First-principles data

At the PBEsol on rescaled r2SCAN geometries level, a free-standing 0.94 nm diameter [111] nanowire of TiN (space group Fm-3m) (54 atoms per repeat, as Ti27N27) (remark: functionals differ widely on its moments) shows a density of states at the Fermi level of 0.547 states/(eV atom).

According to PBEsol on HSE06 geometries, an Al-vacancy complex in diamond cubic Si (space group No. 227) (charge -1, spin 1, about D3d symmetry, nucleus: Si with 4 Si at 2.36 to 2.39 Å, 4.0 Å from the atom with the most spin, mean of 6 alike) (remark: the ground state is unsure; the isotropic part lacks core polarization) has an isotropic hyperfine interaction with the ²⁹Si nucleus of -3.04 MHz and a silicon-29 dipolar hyperfine coupling constant (A∥ − A_iso)/2 of -0.78 MHz.

At the r²SCAN level, vacancy-assisted Zn migration in Al3 Sc1 (space group No. 221) (substituting for Al, as a complex with a vacant Al site) shows a Bader charge on Zn at the saddle point of -0.79 e, a Zn magnetic moment at the saddle point of 0.0 Bohr magnetons, a V_rel (saddle point) of 1.5 Å^3, a shortest Zn-Al interatomic distance at the saddle point of 2.83 Å and a shortest Zn-Sc interatomic distance at the saddle point of 2.89 Å.

At the r2SCAN+rVV10//rev-vdW-DF2 level, the reaction Rh(acac)(cod)* + O* → Rh(cyclo[CH2CH2CHCHCH2CHCHCH])(acac)* + OH* on Rh(111) (acac: acetylacetonate, cod: 1,5-cyclooctadiene) (remark: the same calculation in rev-vdW-DF2 missed its lab check; the slab's lower magnetic state isn't used) shows an Ea relative to separately adsorbed reactants of 1.71 eV.

At the rev-vdW-DF2 level, the surface reaction cyclo[CH(CH3)CH2CH2CH2CH2](ads) → cyclo[C(CH3)CH2CH2CH2CH2](ads) + H(ads) on Ru(0001) shows a transition-state C–H bond length for the bond being broken of 1.56 Å, a transition-state imaginary-mode wavenumber with immobile slab atoms, sign dropped of 898 cm-1, a Bader charge on the adsorbate in the transition state (net) of -0.13 e and a zero-point energy correction to the forward activation energy of -0.17 eV.

According to r²SCAN, an O atom (bonded to 2 In and 2 Zn; 3.29 Å from the defect) at interstitial H (charge -1; as a hydroxyl; nearest metals Zn at 2.4 Å, Zn at 2.4 Å, Zn at 2.5 Å, In at 2.8 Å and In at 2.9 Å) in amorphous mixed oxide of indium, gallium and zinc in the atomic proportions 3:1:2 (remark: not checked against measurements; a learned potential made the glass; metals trap two of the electrons, and in HSE06 such forms are almost never as stable as charge +1; without the cell's charged background, about 0.2 eV higher per unit of positive charge; with the core hole its sign may differ) has a ΔEB(O 1s, initial state) with respect to the pristine-film O average of -0.01 eV and an O 1s BE shift (initial state only, same atom, defective minus pristine) of 0.01 eV.

According to r2SCAN+rVV10, a single Cu adatom on Ir(110) (remark: this method missed its lab check on metal adatoms; the program warned about an electronic state; the slab's magnetism may be an artefact) has an Eb of the adatom relative to the free atom (negative = bound) of -4.433 eV.

At the rev-vdW-DF2 level, loss of one I atom from adsorbed SiI2 to the surface, forming SiI* and I*, on Si-terminated Mo3Si(110) (remark: this method missed its lab check; no saddle, and the path may rise further) shows an energy barrier of the proposed pathway from the adsorbed reactant of 0.02 eV and an E_max of the proposed path vs. gas-phase reactant of -2.95 eV.

According to LAK on r2SCAN geometries, a Zn atom (neighbours O at 1.96, 1.97, 1.99 and 2.07 Å; H at 1.73 Å; nearest metal Zn at 2.93 Å; 1.73 Å from the defect) at interstitial H (charge 0; as H on metal; nearest metals Zn at 1.7 Å, Zn at 1.8 Å, Zn at 2.4 Å, Zn at 2.7 Å and Zn at 3.4 Å) in amorphous Ga-Zn oxide (Ga:Zn = 1:5) (remark: a learned potential made the glass; the structure isn't a minimum in HSE06; the isotropic part lacks core polarization; this form is never the stable one in HSE06) has an a_iso(⁶⁷Zn) of -58.7 MHz, a ⁶⁷Zn hyperfine coupling Axx (smallest-magnitude principal value) of -46.6 MHz, an intermediate-magnitude ⁶⁷Zn A-tensor principal component of -48.5 MHz and a principal value of A(⁶⁷Zn) with the largest magnitude of -80.9 MHz.

According to r2SCAN+rVV10, ZrO2, tetragonal, S.G. P42/nmc, 6.25% of cation sites occupied by Ge (epitaxial constraint: polar phase (001), biaxial strain 0%, orientation of lowest energy for this phase, 1 SQS, Zr30Ge2O64) (remark: not checked against measurements) has a pseudocubic short-axis length of 5.042 Å, an intermediate pseudocubic lattice parameter of 5.068 Å and a largest of the three pseudocubic cell lengths of 5.296 Å.

According to r2SCAN-D4//ωB97X-D3(BJ), gaseous CuOCl (remark: the singlet is spin-contaminated, so the true gap may be twice this) has a singlet–triplet splitting E(S) − E(T) of 37.9 kJ mol⁻¹.

According to DFT-LDA, antipolar Pbca HfO2 doped with 12.5 cat.% Si that successively fills adjacent cation planes perpendicular to the b axis of the polar phase (no external stress, supercell composition Hf28Si4O64) (remark: not checked against measurements) has a pseudocubic short-axis length of 4.889 Å, an intermediate pseudocubic lattice parameter of 4.999 Å and a largest of the three pseudocubic cell lengths of 5.122 Å.

According to HISS, hydrogen interstitial near the heterointerface of an amorphous Al2O3 film on amorphous SiO2 (d = 2.1 Å from interface 1 into a-Al2O3, bonding: 1 O (q = +1), 2 Al (q = -1)) (remark: one site in one model; its depth differs with its charge; the same calculation in HSE06 missed its lab check) has a trap energy ET − EV for the +1/-1 transition, with respect to the a-Al2O3 valence band of 4.12 eV.

According to ωB97X-D3(BJ), gaseous Se(NH2)2⁻ (doublet, anion of: diamidoselenium) (remark: the ion is at best metastable) has a Se partial atomic charge (Hirshfeld) of -0.32 e, a sum of Hirshfeld atomic charges within each amido ligand of -0.34 e, a Hirshfeld atomic spin population of selenium of 0.46 and a spin population on each amido ligand from Hirshfeld analysis of 0.27.

According to PBE0-D3(BJ)//ωB97X-D3(BJ), the gas-phase dissociation MoCp(OH) → MoCp + OH (remark: not checked against measurements) has a bond strength (BDE, 0 K) of 5.23 eV.

According to B2GP-PLYP-D3(BJ)//ωB97X-D3(BJ), the gas-phase dissociative ionization e⁻ + HfCl2(NMe2) → HfCl(NMe2) + Cl⁺ + 2 e⁻ (remark: not checked against measurements; the spin-orbit correction may lower a closed shell slightly too much) has an Eth (thermochemical, 0 K) of 18.10 eV.